DFT-HSE06 predicts that a Bi_Cu center in chalcopyrite CuAlS2 in I-42d, #122 (1 in every 8 substituted) (remark: doubtful: it includes the strain energy of another functional's geometry) has a substitutional energy of 3.57 eV.

DFT-PBEsol gives an I_Se center (site 1 of 3) in BaYBSe4 in P21/m, #11 (1 in every 16 substituted) a net μ_spin per cell of 1 μB and a largest atomic spin magnetic moment of 0.215 μB.